DFT results

Ga3 Nb1 (I4/mmm) | r2SCAN | electronic density of states near the Fermi level (within about 0.4 eV) 0.160 states/eV per atom | maximum phonon frequency at Γ (simulation cell) 272.1 cm⁻¹